Calculated properties

crystal, symmetry, method, remark, ω_max(Γ) [cm⁻¹]
Ta₃Ir, Pm3̄n, LDA, without LO-TO splitting, 269
ZrCu₂Cd, Fm3̄m, r²SCAN, without LO-TO splitting, 202